| Formula | Space group | System | Functional | Result |
|---|---|---|---|---|
| IrAsI | P3m1 | two-dimensional crystal, layer count 2 | optB88-vdW | DOS within ~0.2 eV of E$_F$ 0.722 states/eV per atom |
| MnFePtNi(110) | P4mm | 11.4 Å thick layer | DFT-PBEsol | DOS within ~0.2 eV of E$_F$ 0.814 states/eV per atom; spin polarization around the Fermi energy -40.54 %; highest spin moment of any atom 3.873 μ_B |
| Pd | Fm-3m | - | DFT-PBEsol | DOS within ~0.2 eV of E$_F$ 2.263 states/eV per atom; ⟨v$_F$⟩ 2.778 10⁵ m/s |
| W$_3$Mo$_2$(001) | C2/m | 10.0 Å thick layer | DFT-PBEsol | DOS within ~0.2 eV of E$_F$ 0.709 states/eV per atom |
| CuAl3 | P-3m1 | - | rSCAN | DOS within ~0.2 eV of E$_F$ 0.308 states/eV per atom; ⟨v$_F$⟩ 10.56 10⁵ m/s |
| TaNb3 | Fm-3m | (110) surface, 11.7 Å film | DFT-PBEsol | DOS within ~0.2 eV of E$_F$ 1.446 states/eV per atom |
| BaTaS3 | P63/mmc | - | DFT-PBEsol | DOS within ~0.2 eV of E$_F$ 0.290 states/eV per atom |
| MnP-type PdGe(001) | Pnma | 6.3 Å thick layer | DFT (LDA) | DOS within ~0.2 eV of E$_F$ 0.520 states/eV per atom |